DFT results

Calculations on a vacant Te site (Vac_Te) in CdTe3Zn2 (Cc) (site 4a at 0.13 0.26 0.87, in the growth that favours it most) with r2SCAN+rVV10 with HSE06 band edges (remark: further charges may be stable) yield a formation energy with Fermi level in mid gap of 2.13 eV.
Calculations on the Ir_Te + Te_Ir antisite pair in IrTe2 (C2/m) (charge: 0) with r2SCAN meta-GGA yield an energy to exchange two nearby atoms of 4.02 eV.